DFT results

crystal; symmetry; system; functional; result
Co11Si28; R-3m, no. 166; -; r2SCAN; "density 4.51 g/cm³; energy above competing phases 24 meV/atom; cohesive energy 5.00 eV/atom; states at Fermi level 0.24 per eV per atom"
ordered Zr0.5Ti0.5RuRhAl; I-42d, no. 122; -; r2SCAN; "free path beyond which half of the heat is carried at 300 K by the Boltzmann equation in r2SCAN 62.1 nm; share of the heat-carrying phonons' scattering that is by four-phonon collisions at 300 K by the Boltzmann equation in r2SCAN 2.0 %"
PF3; Pna2_1, no. 33; -; the Bethe-Salpeter equation for an X-ray absorption spectrum (on r2SCAN's bands); cross-section at the first peak of the P K edge by the Bethe-Salpeter equation 1.26 Mb
Ac4SbS3; I4/mmm, no. 139; -; r2SCAN; bulk modulus 68 GPa
Pb3Ga4Al6GeO20; C2/m; -; HSE06; calculated band gap 4.46 eV
Sb2OSe2; C2/m, no. 12; -; AMSET without the carriers' screening of phonons (r2SCAN's bands fitted to HSE06's, with spin-orbit coupling); "Seebeck coefficient with 10¹⁹ electrons per cm³ at 600 K by AMSET -430 μV/K; rate at which polar phonons scatter electrons in the pure crystal at 600 K 285.0 per ps; share of polar phonons in the pure crystal's scattering of electrons at 600 K 85 %"
ordered In0.25Ga0.25Al0.5Sb; I-4, no. 82; temperature: 300; derived from AMSET without the carriers' screening of phonons (r2SCAN's bands fitted to HSE06's, with spin-orbit coupling), and from the phonons' Boltzmann equation (r2SCAN+rVV10); peak figure of merit with electrons at 900 K for the lattice scaled from 300 K 0.61
Ca5Sb2Te2; Cmce, no. 64; -; perturbation theory (r2SCAN); electronic permittivity, as AMSET was given it 8.3